Task: estimate the WC result for MoPt2Cu (P4/mmm).
Answer: formation energy -0.30 eV per atom